Calculations on a neutral Rh vacancy (next to 2 Pt, 6 Rh and 4 V) in VRh2Pt [Ama2] (32-atom cell) with HSE06 yield a density of states within about 0.4 eV of the Fermi level of 0.542 states/eV per atom.

With MACE-MPA-0 (machine-learned potential), we obtain for AlCo2Fe2 [R-3m] an elastic constant C44 of 87.82 GPa, a Poisson's ratio (Hill average) of 0.290, a longitudinal speed of sound in a polycrystal of 6.826 km/s, a transverse speed of sound in a polycrystal of 3.713 km/s and an elastic Debye temperature of 542.5 K.

Calculations on the (11-20) surface of Ga2AlBAs4 [R3m] (5.8 Å film) with BEEF-vdW yield an electron affinity of 4.66 eV.

Calculations on antimony incorporated on the arsenic sublattice (SbAs) (next to 2 Ga and 2 In) in Ga3InPAs3 [P1] (1 of 12 replaced) with HSE06 (remark: doubtful: it includes the strain energy of another functional's geometry) yield a substitution energy of 0.81 eV.

Calculations on cadmium incorporated on the iron sublattice (CdFe) (next to 8 Fe) in Fe3Si [Fm-3m] (1 of 24 replaced) with PBEsol+DMFT yield a largest lasting moment of a d shell in the paramagnet of 2.378 μB and a largest instantaneous moment of a d shell of 2.628 μB.

With HSE06, we obtain for a (1 0 0)-oriented surface of GaNa4I5 [C2/m] (6.6-Å-thick slab) a calculated smallest direct gap of 3.308 eV.

Calculations on Sr substituting for Ca in CaNi3Al2 [P6/mmm] (1 in 6) with r2SCAN+rVV10 yield a substitution energy of 0.52 eV.

Calculations on carbon incorporated on the nitrogen sublattice (CN) in Zn2AcPN4 [I-42m] (1 of 16 replaced) with r2SCAN+D3(BJ)-ATM yield a net spin moment of the cell of 1 μB and a largest spin moment on one atom of 0.408 μB.

With r2SCAN, we obtain for a neutral gallium-on-gold antisite (GaAu) in Ga2AuLa [R-3m] (32-atom host supercell) a density of states within about 0.4 eV of the Fermi level of 0.422 states/eV per atom.

Calculations on ZrSc4Mg [P4/mmm] with r2SCAN-L (remark: doubtful: it includes the strain energy of another functional's geometry) yield a formation energy of 0.00 eV per atom.

Calculations on germanium incorporated on the gallium sublattice (GeGa) (site 2 of 4) in Ga2SeS [P-6m2] (1 of 24 replaced) with r2SCAN+D3(BJ) (remark: doubtful) yield a net spin moment of the cell of 0.250 μB and a largest spin moment on one atom of 0.051 μB.

With r2SCAN, we obtain for a neutral H interstitial in MgNb2S4 [Pnnm] (28-atom cell) a largest shift of a host atom of 0.058 Å.

Calculations on cobalt incorporated on the nickel sublattice (CoNi) (next to 8 Ni and 4 Ti) in Ni13Ti3 [P-6m2] (1 of 39 replaced) with SevenNet-l3i5 (machine-learned potential) yield a substitution energy of 0.30 eV.

With v2-sregTM, we obtain for a neutral Ru interstitial in Ru5Al6 [C2/m] (33-atom cell) a density of states within about 0.4 eV of the Fermi level of 0.723 states/eV per atom.

Calculations on a (10-10)-oriented surface of Al3IrHf2 [P63/mmc] (9.0-Å-thick slab) with PET-OMat-S (machine-learned potential) yield a surface energy of 1.56 J/m².

Calculations on a (11-20)-oriented surface of Al6CuNiPt2 [P3m1] (8.3-Å-thick slab) with HISS yield a calculated band gap of 0.00 eV.